DFT results

vacuum-separated ZrO2 (111) slab containing 5 cation planes and constructed from the non-centrosymmetric orthorhombic structure (space group Pca2_1), peroxide-type oxygen adsorption on both sides, 4 O per side per 46 Å² cell, polar c-axis | r2SCAN+rVV10 (remark: not checked against measurements) | mean bond length of peroxide O bound to 3 cations (at the polarization's negative face): 2.25 Å | mean Bader charge of peroxide O bound to 3 cations (at the polarization's negative face): -0.75 e
M-phase (P21/c) HfO2 (011) film with 8 layers of metal ions and vacuum on both sides, O adatoms bound as peroxide, 3 per 37 Å² on each surface | r2SCAN+rVV10 (remark: not checked against measurements) | mean bond length of peroxide O bound to 3 cations (at the face with the higher vacuum level): 2.22 Å | mean Bader charge of peroxide O bound to 3 cations (at the face with the higher vacuum level): -0.79 e
freestanding (101)-oriented tetragonal Hf0.5Zr0.5O2 (P42/nmc) thin film with a thickness of 5 cation layers, alternating Hf/Zr planes, coverage of 4 O_ads (peroxo) per 45 Å² per side, indexed to a 3.6 × 3.6 × 5.2 Å cell | r2SCAN+rVV10 (remark: not checked against measurements; it may have no barrier to the lower form; only metastable) | mean bond length of peroxide O bound to 3 cations (at the face with the higher vacuum level): 2.28 Å | mean Bader charge of peroxide O bound to 3 cations (at the face with the higher vacuum level): -0.71 e